DFT results

According to PBEsol, L21 Ni₂MnSn has an a of 5.962 Å, a crystallographic density Dx of 9.123 g/cm3 and a ⟨dNN⟩ of 2.581 Å. In experiments on it, a = 6.053 Å (L21, 298 K).
At the mBJ level, LaPbAlTiO₆ (No. 131) (remark: doubtful) shows a hole eff. mass (directional harmonic avg.) of 0.984 m_e.
According to LDA, MgY₄ScIr₂ (No. 166) has a computed VBM–CBM gap of 0.00 eV.
At the rev-vdW-DF2 level, WSeTe (No. 187) shows a computed smallest direct gap of 0.650 eV.
At the PBE level, MgZnW₂O₈ (No. 3) shows an atomic volume of 11.4 Å³ per atom.
According to PBEsol, Ru₄IrCu₃Al₆ (No. 38) (under biaxial strain of +1% in the (001) plane) has an atomic volume of 13.2 Å³ per atom.
At the LAK level, BaNiF₄ (No. 36) (-1.5% uniaxial strain parallel to [100]) (remark: doubtful) shows a hole eff. mass (directional harmonic avg.) of 7.397 m_e.
At the HSE06 level, Pb₁₀S₉Se (No. 12) shows a computed smallest direct gap of 0.899 eV.